r2SCAN run on Al8Cr4Ce (I4/mmm) finished: logarithmic volume derivative of the magnetic moment = 1.04, bulk modulus = 88.8 GPa
r2SCAN run on V4TaSb4 (I4/m) finished: logarithmic volume derivative of the magnetic moment = 3.26, bulk modulus = 53.9 GPa
r2SCAN run on AuNiMg2N (P4/mmm) finished: logarithmic volume derivative of the magnetic moment = 0.86, bulk modulus = 112 GPa
r2SCAN run on Ba8CuAu2 (C2/m) finished: logarithmic volume derivative of the magnetic moment = -0.31, bulk modulus = 13.2 GPa
r2SCAN run on ZnLa3 (P4/mmm) finished: logarithmic volume derivative of the magnetic moment = 1.39, bulk modulus = 33.4 GPa
r2SCAN run on Al7Ga2V2 (C2/m) finished: logarithmic volume derivative of the magnetic moment = 12.7, bulk modulus = 103 GPa
r2SCAN run on Mn2AuSe4 (Fd-3m) finished: logarithmic volume derivative of the magnetic moment = 0.77, bulk modulus = 71.2 GPa
r2SCAN run on Ga5Zn3Ba4 (P-6m2) finished: logarithmic volume derivative of the magnetic moment = -0.04, bulk modulus = 38.4 GPa